Si<sub>10</sub>TaV<sub>2</sub>W<sub>2</sub> (No. 139) by DFT-r2SCAN -> bulk modulus 206 GPa